Simulation summary

Compound  Space group  System  Functional  Remark  Result
monoclinic HfO2  P21/c  C on O's site next to interstitial H, on the O site with 4 Hf neighbours at a mean 2.20 Å, net spin 1 μB at charge 0 and 0 μB at charge -1, in a metastable form at charge 0  r²SCAN  one charge is never the lowest (negative U); the host also self-traps holes; such energies were too low in their lab check  vertical optical emission energy, defect to valence band, charge -1 before capture 0.96 eV; vertical absorption energy for exciting a valence band electron to the defect at charge 0 2.92 eV
diamond cubic Si  Fd-3m  Cl on Si's site, net spin 1 μB at charge +2 and 0 μB at charge +1  HISS  the spin is unsure; may be a broken-symmetry spin state; such values missed their lab check  photon energy of vertical emission on electron capture at charge +2, if radiative 0.98 eV; vertical photoionisation energy for electron release from charge state +1 1.30 eV; vertical optical emission energy, defect to valence band, charge +1 before capture 0.12 eV; vertical absorption energy for exciting a valence band electron to the defect at charge +2 0.45 eV
β-Si3N4  -  Ag_Si, μ_tot(q = -2) = 1 μB, μ_tot(q = -3) = 0 μB  r²SCAN  such energies were too low in their lab check  photon energy of vertical emission on electron capture at charge -2, if radiative 1.67 eV; vertical photoionisation energy for electron release from charge state -3 2.93 eV; vertical optical emission energy, defect to valence band, charge -3 before capture 2.06 eV; vertical absorption energy for exciting a valence band electron to the defect at charge -2 3.32 eV
alpha-quartz SiO2  P3221, trigonal  Fe_Si, net magnetization 4 μB (q = 0), 5 μB (q = -1), metastable geometry for q = -1  HSE06  such energies were too low in their lab check  photon energy of vertical emission on electron capture at charge 0, if radiative 4.12 eV; vertical photoionisation energy for electron release from charge state -1 6.65 eV; vertical optical emission energy, defect to valence band, charge -1 before capture 1.17 eV; vertical absorption energy for exciting a valence band electron to the defect at charge 0 3.70 eV
4H-SiC  -  Ir_Si, at a hexagonal (h) Si lattice site, total spin moment 2 μB in the -1 charge state and 3 μB in the -2 charge state  HSE06  such energies were too low in their lab check  photon energy of vertical emission on electron capture at charge -1, if radiative 0.05 eV; vertical photoionisation energy for electron release from charge state -2 0.62 eV; vertical optical emission energy, defect to valence band, charge -2 before capture 2.52 eV; vertical absorption energy for exciting a valence band electron to the defect at charge -1 3.09 eV